Simulation summary

Task: estimate the r2SCAN+rVV10 result for a surface Zr atom (bonded to 6 O, and to N of the adsorbate; 1.1 Å below the adsorbate-free surface's top heavy atom) beside intact adsorbed NH3 on clean m-ZrO2(-111) (surface concentration Γ = 0.75 nm⁻²).
Answer: shortest bond length Zr-O 2.09 Å, longest bond length Zr-O 2.31 Å and bond length Zr-N (to the adsorbate) 2.38 Å

Q: What does r2SCAN on r2SCAN+rVV10 geometries give for the reaction Si-C + HCl → Si-Cl + H-C of one molecule with one Si-C bond in hydrogenated amorphous SiCN with 21 atomic percent hydrogen (simulated as Si46N32C26H28) (average of 2 typical bonds) (remark: the same calculation in r2SCAN+rVV10 missed its lab check on reaction energies; the glass is a bond-switching model; this glass's gap and easiest reactions may be those of defects; many such bonds gave no path)?
A: The reaction energy (from the free gas and the empty glass, negative if favourable) is -0.25 eV.

Q: What does rev-vdW-DF2 give for the reaction AlH3Cl* + Cu* → AlH2Cl* + CuH* on Al/Cu-terminated θ-CuAl2(101) (remark: this method puts whole depositions too far uphill)?
A: The reaction energy (each species adsorbed separately) is -0.22 eV.

Task: estimate the DFT (r2SCAN) result for an O atom (bonded to 1 Ga and 2 Zn; 3.06 Å from the defect) at an O vacancy holding one H (charge -1; as H on metal; the missing O was bonded to 3 Ga; nearest metals Ga at 1.5 Å, Ga at 2.0 Å, Zn at 2.7 Å, Ga at 2.8 Å and Zn at 3.4 Å) in amorphous Ga-Zn oxide (Ga:Zn = 2:1) (remark: such values missed their lab check; a learned potential made the glass; metals trap two of the electrons).
Answer: quadrupole coupling C_Q of ¹⁷O 4.53 MHz and field-gradient asymmetry η 0.18

Q: What does LAK on r2SCAN geometries give for an In atom (bonded to 5 O at 2.12 to 2.18 Å) (the higher in coupling of 2 such) in amorphous In2O3 (defect-free, quenched sample 7) (remark: such values missed their lab check, which had only other elements; a learned potential made the glass)?
A: The quadrupole coupling C_Q of ¹¹⁵In is 378 MHz.

Task: estimate the r2SCAN-D4/SMD//B3LYP-D4 with 12 explicit outer waters result for the cathodic half-reaction [WO2F2(OH)2]²⁻ + e⁻ → [WO2F2(OH)2]³⁻ in aqueous medium (remark: the method's mean absolute error on like measurements is 0.30 V; a structure keeps a stray imaginary mode).
Answer: standard reduction potential vs SHE -1.71 V

Task: estimate the PBEsol (partly with r2SCAN force constants) + T-matrix and Boltzmann transport result for Cd on Ga's site in beta-Ga2O3 in C2/m (octahedral Ga site, charge -1, no free-carrier scattering, 1e20 defects/cm³, axes b < c < a) (remark: the same calculation in r2SCAN missed its lab check on dopants that give free carriers; the defect's scattering is probably a little low).
Answer: lattice thermal conductivity at 300 K (along a) 10.6 W/(m K), lattice thermal conductivity at 300 K (along b) 17.4 W/(m K) and lattice thermal conductivity at 300 K (perpendicular to a and b) 13.7 W/(m K)

Task: estimate the rev-vdW-DF2 result for atomic H adsorbed on Rh(211) precovered with 5.6 CO per nm² (1.07 nm² cell) (remark: this method missed its lab check on clean surfaces).
Answer: formation energy (against H2(g)) -0.45 eV and change in adsorption energy from the clean surface (positive if weaker) 0.11 eV

Q: What does r2SCAN+rVV10 with HSE06 band edges give for the Pt_Pb defect in clausthalite (lead selenide) (remark: a further charge may be stable; a charge may not be stable; a lower state may be missing; this method missed its lab check)?
A: The highest stable charge is 2 e.

Q: What does r2SCAN+rVV10 give for the reaction P=O + H2 → P(H)-OH of one molecule with one P=O bond in P2O5-SiO2 glass with an atomic ratio Si:P of 8:1 (model composition Si32P4O74) (selected typical bond: 1.45 Å, bonds from target P to O: 1.45, 1.55, 1.58 and 1.58 Å, coordination of the double-bond O: 1 P) (remark: the glass is a bond-switching model)?
A: The zero-point correction to the energy of the molecule beside the bond before it reacts (relative to the free gas and the empty glass) is 0.06 eV, the zero-point correction to the transition-state energy (relative to the free gas and the empty glass) is 0.11 eV and the zero-point correction to the reaction energy (from the free gas and the empty glass) is 0.32 eV.

Task: estimate the r2SCAN on HSE06 geometries result for an Al_Y-Si_Y pair in cubic yttria (charge 0, spin 1/2, on the Y site with 6 O at a mean 2.28 Å and the Y site with 6 O at a mean 2.28 Å, about C1 symmetry, nucleus: O with 4 Y at 2.22 to 2.30 Å, 4.18 Å from the atom with the most spin) (remark: this charge is never the stable one).
Answer: net spin on the atom (in its Voronoi cell) 0.059 electrons

Task: estimate the PBEsol at r2SCAN's lattice result for an Al_La-V_O pair in A-lanthana (charge +2, at a 6-fold site of O, 4-fold site of O and a 4-fold site of O, C1 symmetry, local vibrational mode: the 3rd highest of 4, mainly a stretch of O-Al) (remark: its lab check passed, but had no case like this).
Answer: harmonic wavenumber 601 cm-1

Q: What does DFT (r2SCAN) give for an O atom (bonded to 1 In and 2 Ga; 2.60 Å from the defect) at an O vacancy holding two H (charge 0; as two H on metals; the missing O was bonded to 2 In and 1 Ga; nearest metals Ga at 1.7 Å, In at 2.2 Å, In at 2.2 Å, In at 3.6 Å and Ga at 3.7 Å) in In-Ga-O in the amorphous phase (In:Ga at. ratio 1:1) (remark: not checked against measurements; a learned potential made the glass; with the core hole its sign may differ)?
A: The initial-state O 1s binding-energy shift (relative to its element's mean in the defect-free film) is 0.04 eV and the initial-state O 1s binding-energy shift (relative to the same atom without the defect) is -0.15 eV.

Task: estimate the DD-r2SCAN result for a Zn_Al-V_O pair in alpha-aluminum oxide in R-3c (ground-state structure at each charge state q) (remark: not checked against measurements).
Answer: lowest principal value of the elastic dipole (positive if it expands the crystal) (charge +1, Fermi level at the valence band top) 3.9 eV, middle principal value of the elastic dipole (positive if it expands the crystal) (charge +1, Fermi level at the valence band top) 9.7 eV and highest principal value of the elastic dipole (positive if it expands the crystal) (charge +1, Fermi level at the valence band top) 14.8 eV

Task: estimate the hybrid DFT (HSE06) result for O_i near the Al2O3/GaN(0001) interface (0.0 Å into the GaN from interface 2, the N face, (000-1), of GaN against Al2O3, bonded to 3 Ga at charge +2, bonded to 3 Al at charge -2) (remark: one site in one model; its depth differs with its charge; this method missed its lab check; includes rebonding).
Answer: mass-weighted displacement ΔQ between the charge states (0/-2) 15.2 amu^½ Å

Task: estimate the ωB97M-V/C-PCM//B3LYP-D4 result for the aqueous cleavage of the B-O bond of BF2-OSi(OH)3 (a cluster model of borosilicate glass) by HF with HCl (3 further explicit waters, etchant at 1 mol/L, its parts already together, associative path) (remark: this method missed its lab check; in ωB97M-V/SMD it lies below a neighboring minimum, so is no barrier from that side).
Answer: Gibbs energy of the second transition state relative to the separated reactants (H transfer, 25 °C) -22.8 kJ/mol

Task: estimate the DFT (r2SCAN) result for Pd on Zr's site in HfZrO4 in Cmmm.
Answer: distance from the Pd atom to its nearest neighbour, O (charge -3) 2.19 Å, displacement of the Pd atom from the lattice site (charge -3) 0.00 Å, distance from the Pd atom to its nearest neighbour, O (charge -4) 2.01 Å and displacement of the Pd atom from the lattice site (charge -4) 1.23 Å

Q: What does optB88-vdW//rev-vdW-DF2 give for CCHCHCHC adsorbed on the Ru/Si-terminated (110) facet of RuSi with CsCl-type structure at an Si precoverage of 14.4 per nm² (slab cell with a surface area of 0.97 nm²) (remark: the same calculation in rev-vdW-DF2 missed its lab check on clean surfaces; the surface itself rearranges)?
A: The formation energy (against CH4(g) and H2(g)) is 5.34 eV and the change in adsorption energy from the clean surface (positive if weaker) is -1.18 eV.

Q: What does optB86b-vdW on r2SCAN geometries give for Re diffusing interstitially in dimolybdenum nitride (Mo2N) in I41/amd (remark: not checked against measurements; the host's order may not be its lowest; the perfect host can distort, which makes this less sure; a lower, disordered structure isn't counted)?
A: The migration barrier (in all three dimensions) is 0.60 eV and the solution energy at the highest saddle (against bulk Re) is 7.28 eV.

Task: estimate the LAK on r2SCAN geometries result for GaAs (F-43m) at a substitutional B doping level of 6.9×10²⁰ cm⁻³ (Ga-site dopant fraction x = 3.12%) (periodically repeated neutral dopants, lattice constants fixed at the undoped r2SCAN values, no SOC) (remark: not checked against measurements).
Answer: shift of the valence band edge on doping (aligned at the host's cores) 0.001 eV, spectral weight kept by the valence band edge 98 %, share of the valence band edge on B 0.4 %, shift of the conduction band edge on doping (aligned at the host's cores) -0.146 eV, spectral weight kept by the conduction band edge 77 % and share of the conduction band edge on B 4.5 %

Q: What does r2SCAN on HSE06 geometries give for the Rh_Mg defect in rock-salt magnesium oxide (charge 0, spin 1/2, about D4h symmetry, nucleus: Rh with 6 O at 2.12 to 2.28 Å, part of the defect and with the most spin) (remark: transition-metal guests' couplings missed their lab check; the orbital term is left out, and may be large)?
A: The isotropic ¹⁰³Rh hyperfine coupling a is 61.9 MHz and the axial ¹⁰³Rh hyperfine coupling b (A∥ = a + 2b) is -24.5 MHz.

Task: estimate the HSE06 on r2SCAN geometries result for a Zn atom (neighbours O at 1.88, 2.03 and 2.20 Å; H at 1.56 Å; nearest metal Zn at 2.59 Å; 1.56 Å from the defect) at an O vacancy holding one H (charge -1; as H on metal; the missing O was bonded to 1 In and 3 Zn; nearest metals Zn at 1.6 Å, Zn at 1.9 Å, In at 2.1 Å, Zn at 2.5 Å and Zn at 3.1 Å) in In-Zn-O in the amorphous phase (In:Zn at. ratio 1:5) (remark: such values missed their lab check; a learned potential made the glass; it may ionize in a larger cell; metals trap two of the electrons, and in HSE06 such forms are almost never as stable as charge +1; the sign means little, as η is near 1).
Answer: quadrupole coupling C_Q of ⁶⁷Zn -37.4 MHz and field-gradient asymmetry η 0.97

Q: What does DFT (r2SCAN) give for GaAs (F-43m) at a substitutional Cl doping level of 6.9×10²⁰ cm⁻³ (As-site dopant fraction x = 3.12%) (ordered neutral dopants, lattice constants fixed at pristine r2SCAN values, dopant site symmetry mm2, SOC neglected) (remark: not checked against measurements)?
A: The energy of the conduction valley at L relative to the band edge (undoped host) is 0.409 eV and the change on doping in the energy of the conduction valley at L relative to the band edge is -0.105 eV.

Q: What does DFT-PBEsol give for a single Rh adatom on Re(0001) (remark: the same calculation in r2SCAN+rVV10 missed its lab check on barriers)?
A: The hopping diffusion barrier in the easiest direction is 0.590 eV.

Q: What does r2SCAN+rVV10 + harmonic transition-state theory on rescaled r2SCAN geometries and vibrations give for N diffusing interstitially in trimolybdenum silicide (Mo3Si) in Pm-3n (P_N2 = 1 bar, hypothetical dilute solution with compound formation suppressed) (remark: not checked against measurements)?
A: The log10 of the permeability in atoms/(m s) (100 °C) is -22.5, the log10 of the permeability in atoms/(m s) (400 °C) is -4.4 and the log10 of the permeability in atoms/(m s) (800 °C) is 4.2.

Q: What does hybrid DFT (HSE06) give for the Pt_Ga defect in wurtzite gallium nitride in P63mc (charge +2, spin 1/2, about Cs symmetry, nucleus: Ga with 4 N at 1.93 to 2.02 Å, 3.27 Å from the atom with the most spin, mean of 2 alike) (remark: the isotropic part lacks core polarization)?
A: The isotropic ⁶⁹Ga hyperfine coupling a is 10.9 MHz and the axial ⁶⁹Ga hyperfine coupling b (A∥ = a + 2b) is 2.55 MHz.

Q: What does DD-PBE0 on HSE06 geometries give for a Be_Al-V_N pair in 2H-aluminum nitride (charge +1, spin 1/2, about Cs symmetry, nucleus: Al with 4 N at 1.88 to 1.91 Å, 3.0 Å from the atom with the most spin, mean of 2 alike) (remark: the isotropic part lacks core polarization)?
A: The isotropic ²⁷Al hyperfine coupling a is 10.2 MHz and the axial ²⁷Al hyperfine coupling b (A∥ = a + 2b) is 0.84 MHz.

Task: estimate the hybrid DFT (HSE06) result for interstitial H near the interface of GeO2 on Ge(110) (7.7 Å into the Ge from interface 1, bonded to 2 Ge at charge +1, bonded to 1 Ge at charge -1) (remark: one site in one model; a metastable level; its depth differs with its charge; this method missed its lab check).
Answer: transition level above valence band of Ge (0/-1) 0.03 eV, transition level below conduction band of Ge (0/-1) 0.63 eV, transition level above valence band of amorphous GeO2 (0/-1) 3.23 eV and transition level below conduction band of amorphous GeO2 (0/-1) 1.95 eV

Task: estimate the hybrid DFT (HSE06) result for N on O's site next to Nb on Hf's site in monoclinic HfO2 in P21/c (in its lowest form at each charge) (remark: not checked against measurements).
Answer: change in formation energy at a hydrostatic volume change of -1.5% (charge 0) -46 meV, change in formation energy at a hydrostatic volume change of +1.5% (charge 0) 48 meV, change in formation energy at -2% biaxial strain in the (001) plane (charge 0) -132 meV, change in formation energy at +2% biaxial strain in the (001) plane (charge 0) 120 meV, change in formation energy at -1% strain under uniaxial stress along [100] (charge 0) -17 meV and change in formation energy at +1% strain under uniaxial stress along [100] (charge 0) 20 meV

Q: What does PBEsol on HSE06 geometries give for a V_P-H_i pair in zinc-blende gallium phosphide in F-43m (charge -1, spin 1/2, about Cs symmetry, nucleus: Ga with 4 P at 2.35 to 2.37 Å, 3.97 Å from the atom with the most spin)?
A: The net spin on the atom (in its Voronoi cell) is 0.030 electrons.

Task: estimate the r2SCAN+rVV10//rev-vdW-DF2 result for solid Mn(hfac)2(C3H6O)2 (C3H6O has SMILES CC(C)=O) (molecular crystal, space group Cc, an ordered model of a disordered crystal) (remark: the same calculation in rev-vdW-DF2 missed its lab check on differences between like compounds; melting and decomposition are ignored; a very soft mode may overstate the entropy and pressure).
Answer: log10 of the vapor pressure in Pa (25 °C) -8.4, log10 of the vapor pressure in Pa (75 °C) -4.0, log10 of the vapor pressure in Pa (125 °C) -0.8, log10 of the vapor pressure in Pa (175 °C) 1.7 and sublimation temperature at a vapor pressure of 1 Torr 459 K

Task: estimate the LAK on r2SCAN geometries result for a Ga atom (with a share of the trapped electrons; neighbours O at 1.84, 1.90 and 1.93 Å; nearest metal Ga at 2.64 Å; 1.62 Å from the defect) at an O vacancy (charge 0; the missing O was bonded to 1 In and 3 Ga; nearest metals Ga at 1.6 Å, Ga at 1.7 Å, Ga at 2.3 Å, In at 2.7 Å and Ga at 3.2 Å) in In-Ga-O in the amorphous phase (In:Ga at. ratio 1:2) (remark: such values missed their lab check; a learned potential made the glass).
Answer: quadrupole coupling C_Q of ⁷¹Ga -14.4 MHz and field-gradient asymmetry η 0.59